Computed values

- Σ3 (112)[1-10] symmetric tilt grain boundary in bcc Mo: DFT-r2SCAN closest Mo-Mo contact distance 2.69 angstrom
- the Σ13 (31-40) twin boundary in WC-type MoP: DFT-r2SCAN nearest-neighbour Mo–Mo spacing (minimum) 3.03 angstrom, smallest distance between an molybdenum atom and any phosphorus atom 2.30 angstrom, nearest-neighbour P–P spacing (minimum) 2.62 angstrom